Formula; System; Method; Remark; Result
4H-SiC(0001), with one H on each top Si atom; reaction Si-H* + HfCl4 → Si-HfCl3* + HCl (ligand exchange on a hydrogen-ended surface), 0.98 nm² cell; r²SCAN+rVV10; on the hexagonally stacked one of this polytype's two terraces; "ZPE contribution to the surface reaction barrier Ea, referenced to the adsorbed reactant -0.05 eV; ZPE(TS) − ZPE(separated reactants) -0.04 eV; ΔZPE_ads before reaction 0.01 eV; change in zero-point energy from the separated reactants to the separated products -0.07 eV"
a-HfO2 slab with 6.7 surface OH per nm²; reaction ZrCp(NMe2)3 → Zr(C5H5)(NMe2)2* + NMe2* (ZrCp(NMe2)3 = (cyclopentadienyl)tris(dimethylamido)zirconium), 1.19 nm² cell; HSE06-D3(BJ)//r²SCAN+rVV10; "r2SCAN+rVV10 missed its lab check on barriers; a lower path may exist; one patch of a glass that a learned potential made; the saddle may be that of another motion"; transition-state energy relative to the separated reactants -0.40 eV